Calculated properties

With PET-OMat-S (machine-learned potential), we obtain for a nanosheet of ScSbI6 a lowest optical phonon at the zone centre (negative if imaginary) of 30.29 cm⁻¹.
With DFT (LDA), we obtain for WSn2S3Se3 [P3m1] a density of states within about 0.2 eV of the Fermi level of 0.198 states/eV per atom.
Calculations on rock-salt lead(II) telluride [Fm-3m] (-2.4% axial strain in the [001] direction) with GFN1-xTB (tight binding) yield an energy relative to the unstrained cell of 18.92 meV/atom and a uniaxial stress, positive in tension of -8.751 GPa.
Calculations on Ga3In3As2Sb4 [Cm] with PET-OMAD-S (machine-learned potential) yield a volume of 29 Å³/atom.
With DFT-PBEsol, we obtain for LaMg2Al3 [P6/mmm] (in the LaPd2Al3 lattice) a bulk modulus of 111 GPa.
Calculations on Al5BAs6 [P3m1] with DFT-r2SCAN yield a hole mass (harmonic mean over directions) of 0.239 m_e.
Calculations on Ti2Co21B6 [Fm-3m] with SevenNet-0 (machine-learned potential) yield a volume of 10 Å³/atom.
With DFT-PBE, we obtain for B11 TiAg [P4/nmm] (remark: doubtful) a mean Fermi velocity of 2.596 10⁵ m/s.